Calculated properties

KNa2TlBrCl3 (space group Pm) (+3% biaxial strain in the (001) plane, other dimensions held) was studied in HSE06, where its nearest-neighbor distance averaged over all atoms equals 3.025 Å, its d_min(Br–first shell) equals 3.071 Å and its first-shell Br bond distance (max.) equals 3.319 Å.